Simulation summary

Q: What does HSE06+D3 give for a nanosheet of GaS2 [P-1] (2 layers)?
A: The cleavage energy is 0.20 J/m².

Task: estimate the HSE06+D3 result for a nanosheet of Mo2S3Se [Pmc21] (3 layers).
Answer: cleavage energy 0.39 J/m²

Task: estimate the PET-MAD-S 1.6+D3(BJ) (machine-learned potential) result for a nanosheet of ZrTe [P4/nmm] (1 layer).
Answer: cleavage energy 0.51 J/m²

Task: estimate the PET-OMat-S+D3(BJ) (machine-learned potential) result for a sheet of TiGeTe6 [C2/m] (1 layer).
Answer: cleavage energy 0.43 J/m²

Task: estimate the r2SCAN+D3(BJ)-ATM result for a sheet of TiSn2TaS8 [P2/m] (1 layer).
Answer: cleavage energy 0.26 J/m²

Q: What does r2SCAN+D3(BJ)-ATM give for a nanosheet of ZrF4 [Ccce] (2 layers)?
A: The cleavage energy is 0.20 J/m².

Task: estimate the PET-OMat-S+D3(BJ) (machine-learned potential) result for a nanosheet of Bi5SbS4Te5 [Cm] (1 layer).
Answer: cleavage energy 0.36 J/m²

Task: estimate the PBEsol+D3(BJ) result for a sheet of Te2As2Se [R-3m] (1 layer).
Answer: cleavage energy 0.81 J/m²

Q: What does rVV10 give for a nanosheet of WMoS4 [Cmm2] (2 layers)?
A: The cleavage energy is 0.45 J/m².

Task: estimate the r2SCAN+rVV10 result for a nanosheet of CoCl3 [P-31m] (2 layers).
Answer: cleavage energy 0.23 J/m²

Task: estimate the rVV10 result for a sheet of Hf3S4Se2 [P31m] (3 layers).
Answer: cleavage energy 0.39 J/m²

Q: What does r2SCAN+D3(BJ) give for a nanosheet of WMoS3Se [Cm] (3 layers)?
A: The cleavage energy is 0.49 J/m².

Q: What does r2SCAN+rVV10 give for a nanosheet of MgSnGe2O6 [R3] (3 layers) (remark: doubtful)?
A: The cleavage energy is 0.15 J/m².

Q: What does rVV10 give for a nanosheet of TiBr2 [C2/m] (4 layers)?
A: The cleavage energy is 0.34 J/m².

Task: estimate the r2SCAN+D3(BJ) result for a sheet of MoSSe [R3m] (4 layers).
Answer: cleavage energy 0.48 J/m²

Task: estimate the rVV10 result for a nanosheet of TiSnPtSe6 [P312] (4 layers).
Answer: cleavage energy 0.37 J/m²

Q: What does rVV10 give for a nanosheet of TaSe2 [Cmce] (2 layers)?
A: The cleavage energy is 0.48 J/m².

Task: estimate the rVV10 result for a nanosheet of ZrSn4S2Se8 [Cm] (2 layers).
Answer: cleavage energy 0.40 J/m²

Q: What does rVV10 give for a nanosheet of TaSn2Se6 [C2/m] (2 layers) (remark: doubtful: the cells may differ in a second way, such as a distortion that only some of them made, so their differences needn't come from the stated change)?
A: The cleavage energy is 0.37 J/m².

Task: estimate the MACE-MPA-0+D3(BJ) (machine-learned potential) result for a nanosheet of HfSeHBr [R3m] (2 layers).
Answer: cleavage energy 0.39 J/m²

Task: estimate the PET-MAD-S 1.6+D3(BJ) (machine-learned potential) result for a sheet of CuAlTe2 [Pm] (2 layers).
Answer: cleavage energy 0.30 J/m²

Task: estimate the LDA result for a nanosheet of In2Po5 [C2/m] (1 layer).
Answer: cleavage energy 0.28 J/m²

Task: estimate the r2SCAN+D3(BJ)+SOC result for a nanosheet of TeSe2 [C2] (1 layer).
Answer: cleavage energy 0.35 J/m²

Q: What does HSE06+D3 give for a nanosheet of ZrTeS4 [P2/m] (4 layers)?
A: The cleavage energy is 0.25 J/m².